First-principles data

| crystal | case | method | remark | vertical level above valence band of orthorhombic Hf0.5Zr0.5O2 (charge -1 to 0) [eV] | relaxation energy after the vertical transition (charge -1 to 0) [eV] | mass-weighted displacement ΔQ between the charge states (0/-1) [amu^½ Å] |
|---|---|---|---|---|---|---|
| V_O near the orthorhombic Hf0.5Zr0.5O2(100)/amorphous Al2O3 interface | mixed Al/Hf/Zr coordination (2/1/1), 0.1 Å inside a-Al2O3 from interface 2 | HSE06 | one site in one model; the glass itself may hold the carrier; this method missed its lab check; includes rebonding | 4.05 | 0.94 | 7.4 |